First-principles data

Compound & Symmetry & Theory & Mixing energy relative to CaSc2O4 and CaIn2O4 in the Cmcm structure [meV per atom] \\
\hline
CaScInO4 & Cmc2_1 & HSE & 14.1 \\